Computed values

Formula  Space group  Case  lab value  Method  Result
Ti2WB4  Imm2  (114) surface  -  DFT (r2SCAN)  surface energy 3.52 J/m²
MgBeMn2Ga4Mo3O16  P63mc  -  -  hybrid DFT (HSE06)  calculated least direct gap 2.73 eV; calculated band gap with spin-orbit coupling 2.61 eV; density 5.60 g/cm³; energy above competing phases 29 meV/atom
Nb6HfBaK3Rb3O21  R3  -  -  DD-r²SCANH with spin-orbit coupling  excess of the least direct gap over the band gap by DD-r2SCANH 0.13 eV
Zr3N2  Pnma  -  -  DFT (r2SCAN)  ratio of the second-greatest to the greatest of the three principal plasma energies 0.78; share of sunlight that a flat surface absorbs 42 %; transmittance of daylight through a film 10 nm thick 22 %; plasmonic quality −ε1/ε2 at 532 nm 0.13; reflectance at 532 nm 56 %; contrast of the reflectance between polarisations at 532 nm 6 points
SiO2(1 1 0)  P-4  -  SiO2 (amorphous): ionisation energy = 9.4 eV  DFT (PBEsol)  ionization energy 6.59 eV
YTiRuO6  P1  -  -  DFT (r2SCAN)  volume 12.6 Å³ per atom
Nb4Ga2O13(0 0 1)  C2/m  -  -  DFT (r2SCAN)  ionization energy 7.11 eV
Nb3ZrO6(21-31)  R-3  -  -  DFT (r2SCAN)  surface energy 1.25 J/m²
PbAs2O6  P-31m  -  -  hybrid DFT (HSE06)  calculated band gap 4.03 eV
In2MgSe3  P3m1  -  -  DFT (r2SCAN)  density 4.62 g/cm³; cohesive energy 3.20 eV/atom
layered perovskite Ti2Nd2O7  -  -  Ti2Nd2O7 (P21/m): density = 5850 kg/m³, or 5.85 g/cm³  DFT (r2SCAN)  density 6.04 g/cm³; energy above competing phases -30 meV/atom
Mg2KCsH2F4  Pmmm  -  -  r²SCAN+rVV10  shear modulus 41 GPa; Young's modulus 100 GPa